DFT results

CdPbS2 [P4/mmm], at a pressure of 6 GPa by PET-MAD-S 1.6 (machine-learned potential) -> lowest zone-centre optic mode frequency (negative when imaginary) 43.73 cm⁻¹
LaPd2As2 [I4/mmm], +1% equibiaxial strain in (001) by LDA -> lowest zone-centre optic mode frequency (negative when imaginary) 13.95 cm⁻¹
SbInS2Te [Imm2] by PET-OMAD-S (machine-learned potential) -> lowest zone-centre optic mode frequency (negative when imaginary) -91.70 cm⁻¹
θ-TaN [P-6m2], [0001] axis strained uniaxially by +3.6% by PBEsol -> lowest zone-centre optic mode frequency (negative when imaginary) 490.5 cm⁻¹
Hf2ZrSe6 [P-31m], at a pressure of 1.5 GPa by PBE+D3(BJ) -> lowest zone-centre optic mode frequency (negative when imaginary) 61.98 cm⁻¹
cubic K3Bi [Fm-3m], +2% uniaxial strain along [110] by r²SCAN -> lowest zone-centre optic mode frequency (negative when imaginary) 51.44 cm⁻¹
MoZrN2 [Pnnm] by PET-MAD-S 1.6 (machine-learned potential) -> lowest zone-centre optic mode frequency (negative when imaginary) 63.41 cm⁻¹
LiNO2 [Imm2] by PBEsol+D3 -> lowest zone-centre optic mode frequency (negative when imaginary) 148.9 cm⁻¹
CdZnO2 [P3m1], [0001] axis strained uniaxially by -1% by PBEsol -> lowest zone-centre optic mode frequency (negative when imaginary) 32.50 cm⁻¹
In2GaAlSb4 [R3m] by PET-OMat-S (machine-learned potential) -> lowest zone-centre optic mode frequency (negative when imaginary) 28.00 cm⁻¹
HfCl4 [C2/c] by PBE+D3(BJ) -> lowest zone-centre optic mode frequency (negative when imaginary) 48.23 cm⁻¹, average electronic part of the relative permittivity 3.249, static refractive index n(0) averaged over directions 1.802
GeSe, atomically thin sheet, biaxial in-plane strain ε = +1% by PBE -> lowest zone-centre optic mode frequency (negative when imaginary) 74.12 cm⁻¹